At the r²SCAN+rVV10//rev-vdW-DF2 level, an adlayer of CH3C on Al/Co-terminated CoAl(110) (0.91 nm² cell) (remark: not checked against measurements; the slab's lower magnetic state isn't used) shows a ΔEf per adsorbate at 1.1 nm^-2 vs. CH4(g) and H2(g), mean of 1.27 eV, a ΔEf per adsorbate at 2.2 nm^-2 vs. CH4(g) and H2(g), mean of 1.25 eV, a ΔEf per adsorbate at 3.3 nm^-2 vs. CH4(g) and H2(g), mean of 1.25 eV and a ΔEf per adsorbate at 4.4 nm^-2 vs. CH4(g) and H2(g), mean of 1.23 eV.
According to optB88-vdW//rev-vdW-DF2, an adlayer of atomic Si on Si-terminated tetragonal WSi2(112) (1.24 nm² cell) (remark: not checked against measurements) has a ΔEf per adsorbate at 0.8 nm^-2 vs. SiH4(g) and H2(g), mean of 0.01 eV, a ΔEf per adsorbate at 2.4 nm^-2 vs. SiH4(g) and H2(g), mean of -0.02 eV, a ΔEf per adsorbate at 4.8 nm^-2 vs. SiH4(g) and H2(g), mean of -0.06 eV and a ΔEf per adsorbate at 12.1 nm^-2 vs. SiH4(g) and H2(g), mean of 0.06 eV.
At the r²SCAN+rVV10//rev-vdW-DF2 level, an adlayer of atomic N on Ru/Si-terminated CsCl-type RuSi(110) (0.97 nm² cell) (remark: not checked against measurements) shows an average formation energy per adsorbate with respect to N2 gas, 1.0 adsorbates/nm² of -0.17 eV.
According to RPBE//rev-vdW-DF2, an adlayer of NH2 on Al/Ir-terminated IrAl(110) (1.02 nm² cell) (remark: not checked against measurements) has a ΔEf per adsorbate at 1.0 nm^-2 vs. NH3(g) and H2(g), mean of -0.02 eV, a ΔEf per adsorbate at 3.9 nm^-2 vs. NH3(g) and H2(g), mean of 0.04 eV, a ΔEf per adsorbate at 5.9 nm^-2 vs. NH3(g) and H2(g), mean of 0.06 eV, a ΔEf per adsorbate at 7.8 nm^-2 vs. NH3(g) and H2(g), mean of 0.09 eV and a ΔEf per adsorbate at 8.8 nm^-2 vs. NH3(g) and H2(g), mean of 0.22 eV.
At the optB88-vdW//rev-vdW-DF2 level, an adlayer of NH on Cu(111) (0.9 nm² cell) shows a ΔEf per adsorbate at 1.1 nm^-2 vs. NH3(g) and H2(g), mean of 0.66 eV and a ΔEf per adsorbate at 4.4 nm^-2 vs. NH3(g) and H2(g), mean of 0.66 eV.
At the rev-vdW-DF2 level, (CH3)3CN adlayer on Si-terminated NbSi2(10-12) (slab area 2.05 × 10⁻¹⁴ cm² per cell) (remark: not checked against measurements; lies above a mixture of thinner and denser layers in rev-vdW-DF2) shows a mean energy of formation per adspecies at a surface density of 3.4 nm⁻², relative to CH4(g), NH3(g) and H2(g) of 2.03 eV.
At the r²SCAN+rVV10//rev-vdW-DF2 level, a layer of Si adatoms on the Ni-terminated (100) face of delta-phase Ni2Si (axes b < a < c) (slab area 1.05 × 10⁻¹⁴ cm² per cell) (remark: not checked against measurements) shows a ΔEf per adsorbate at 15.3 nm^-2 vs. SiH4(g) and H2(g), mean of -0.48 eV.
According to r²SCAN+rVV10//rev-vdW-DF2, CN* on Mo(111) (slab area 1.2 × 10⁻¹⁴ cm² per cell) (remark: the surface itself rearranges; a forced packing, past saturation) has a mean energy of formation per adspecies at a surface density of 15.8 nm⁻², relative to CH4(g), NH3(g) and H2(g) of 2.31 eV and a mean energy of formation per adspecies at a surface density of 17.5 nm⁻², relative to CH4(g), NH3(g) and H2(g) of 2.60 eV.
According to optB88-vdW//rev-vdW-DF2, an adlayer of atomic P on Mo/N-terminated β-Mo2N(001) (1.08 nm² cell) (remark: not checked against measurements) has a ΔEf per adsorbate at 18.5 nm^-2 vs. PH3(g) and H2(g), mean of -0.58 eV.
At the optB88-vdW//rev-vdW-DF2 level, adsorbed SiH on Si-terminated IrSi(011), with lattice axes ordered b < a < c (slab area 1.57 × 10⁻¹⁴ cm² per cell) (remark: not checked against measurements; at best metastable in rev-vdW-DF2; lies above a mixture of thinner and denser layers in rev-vdW-DF2) shows a ΔEf per adsorbate at 11.4 nm^-2 vs. SiH4(g) and H2(g), mean of -0.42 eV.
At the r²SCAN+rVV10//rev-vdW-DF2 level, an adlayer of atomic O on Sc/Si-terminated ScSi(010) (axes c < a < b) (1.16 nm² cell) (remark: not checked against measurements; the program warned about an electronic state) shows an average formation energy per adsorbate with respect to O2 gas, 0.9 adsorbates/nm² of -4.04 eV.
According to RPBE//rev-vdW-DF2, layer of O adatoms on the Al-terminated (110) surface of Al3Ta (slab area 1.4 × 10⁻¹⁴ cm² per cell) (remark: not checked against measurements; the surface itself rearranges; at best metastable in rev-vdW-DF2; may be far too high, as forms that rebuild the surface were set aside) has an average formation energy per adsorbate with respect to O2 gas, 22.2 adsorbates/nm² of -3.56 eV.
At the optB88-vdW//rev-vdW-DF2 level, Cp-covered Al-terminated Al3Ti(110) (slab area 1.4 × 10⁻¹⁴ cm² per cell) (remark: not checked against measurements; the surface itself rearranges; a forced packing, past saturation) shows a ΔEf per adsorbate at 6.4 nm^-2 vs. CH4(g) and H2(g), mean of 6.49 eV.
At the RPBE//rev-vdW-DF2 level, layer of N adatoms on the Al-terminated (100) surface of NiAl (slab area 1.0 × 10⁻¹⁴ cm² per cell) (remark: not checked against measurements; lies above a mixture of thinner and denser layers in rev-vdW-DF2) shows an average formation energy per adsorbate with respect to N2 gas, 6.0 adsorbates/nm² of -0.95 eV, an average formation energy per adsorbate with respect to N2 gas, 8.0 adsorbates/nm² of -0.98 eV and an average formation energy per adsorbate with respect to N2 gas, 10.0 adsorbates/nm² of -0.94 eV.
According to rev-vdW-DF2, iodine adatom layer on the aluminum-terminated (001) surface of θ-CuAl2 (slab area 1.46 × 10⁻¹⁴ cm² per cell) (remark: not checked against measurements) has an average formation energy per adsorbate with respect to I2 gas, 0.7 adsorbates/nm² of -1.72 eV, an average formation energy per adsorbate with respect to I2 gas, 1.4 adsorbates/nm² of -1.74 eV, an average formation energy per adsorbate with respect to I2 gas, 2.7 adsorbates/nm² of -1.74 eV, an average formation energy per adsorbate with respect to I2 gas, 4.1 adsorbates/nm² of -1.73 eV, an average formation energy per adsorbate with respect to I2 gas, 4.8 adsorbates/nm² of -1.71 eV and an average formation energy per adsorbate with respect to I2 gas, 5.5 adsorbates/nm² of -1.69 eV.
According to optB88-vdW//rev-vdW-DF2, an adlayer of MeCp on Al/Sc-terminated Al3Sc(111) (slab area 1.16 × 10⁻¹⁴ cm² per cell) (remark: not checked against measurements; a forced packing, past saturation) has a ΔEf per adsorbate at 4.3 nm^-2 vs. CH4(g) and H2(g), mean of 5.91 eV.
At the rev-vdW-DF2 level, an adlayer of IrCp on Ir(211) (slab area 1.09 × 10⁻¹⁴ cm² per cell) (remark: not checked against measurements) shows a ΔEf per adsorbate at 0.9 nm^-2 vs. Ir(s), CH4(g), H2(g), mean of 3.78 eV, a ΔEf per adsorbate at 1.8 nm^-2 vs. Ir(s), CH4(g), H2(g), mean of 3.86 eV, a ΔEf per adsorbate at 2.7 nm^-2 vs. Ir(s), CH4(g), H2(g), mean of 4.07 eV and a ΔEf per adsorbate at 3.7 nm^-2 vs. Ir(s), CH4(g), H2(g), mean of 4.62 eV.
At the RPBE//rev-vdW-DF2 level, a CHC adsorbate layer on the Al-terminated (110) surface of γ-TiAl (slab area 1.37 × 10⁻¹⁴ cm² per cell) (remark: not checked against measurements; the surface itself rearranges) shows a ΔEf per adsorbate at 8.8 nm^-2 vs. CH4(g) and H2(g), mean of 3.56 eV.
At the RPBE//rev-vdW-DF2 level, SiF* on W(110) (slab area 1.14 × 10⁻¹⁴ cm² per cell) shows a mean energy of formation per adspecies at a surface density of 12.3 nm⁻², relative to HF(g), SiH4(g) and H2(g) of -1.71 eV.
At the rev-vdW-DF2 level, an adlayer of SiCl on Si-terminated tetragonal MoSi2(112) (1.24 nm² cell) (remark: not checked against measurements; the surface itself rearranges; may be far too high, as forms that rebuild the surface were set aside) shows a mean energy of formation per adspecies at a surface density of 4.8 nm⁻², relative to SiH4(g), HCl(g) and H2(g) of -1.25 eV and a mean energy of formation per adspecies at a surface density of 6.5 nm⁻², relative to SiH4(g), HCl(g) and H2(g) of -1.22 eV.
According to rev-vdW-DF2, an adlayer of Cp on Si-terminated C49-TiSi2(021) (axes a < c < b) (slab area 1.9 × 10⁻¹⁴ cm² per cell) (remark: not checked against measurements) has a ΔEf per adsorbate at 0.5 nm^-2 vs. CH4(g) and H2(g), mean of 5.28 eV, a ΔEf per adsorbate at 1.1 nm^-2 vs. CH4(g) and H2(g), mean of 5.28 eV, a ΔEf per adsorbate at 1.6 nm^-2 vs. CH4(g) and H2(g), mean of 5.31 eV, a ΔEf per adsorbate at 2.1 nm^-2 vs. CH4(g) and H2(g), mean of 5.39 eV, a ΔEf per adsorbate at 2.6 nm^-2 vs. CH4(g) and H2(g), mean of 5.45 eV and a ΔEf per adsorbate at 3.2 nm^-2 vs. CH4(g) and H2(g), mean of 5.47 eV.
At the RPBE//rev-vdW-DF2 level, atomic chlorine adsorbed as a layer on Rh(211) (slab area 1.07 × 10⁻¹⁴ cm² per cell) (remark: the surface itself rearranges) shows an average formation energy per adsorbate with respect to Cl2 gas, 11.2 adsorbates/nm² of -1.01 eV, an average formation energy per adsorbate with respect to Cl2 gas, 12.2 adsorbates/nm² of -0.92 eV, an average formation energy per adsorbate with respect to Cl2 gas, 13.1 adsorbates/nm² of -0.81 eV and an average formation energy per adsorbate with respect to Cl2 gas, 15.0 adsorbates/nm² of -0.55 eV.
At the r²SCAN+rVV10//rev-vdW-DF2 level, CH2CHCH2* on Ru(0001) (slab area 1.02 × 10⁻¹⁴ cm² per cell) shows a ΔEf per adsorbate at 6.9 nm^-2 vs. CH4(g) and H2(g), mean of 3.10 eV.
According to RPBE//rev-vdW-DF2, an adlayer of CH3C on Co/Si-terminated CoSi2(110) (1.21 nm² cell) (remark: not checked against measurements; the surface itself rearranges) has a ΔEf per adsorbate at 8.2 nm^-2 vs. CH4(g) and H2(g), mean of 2.77 eV and a ΔEf per adsorbate at 9.9 nm^-2 vs. CH4(g) and H2(g), mean of 3.06 eV.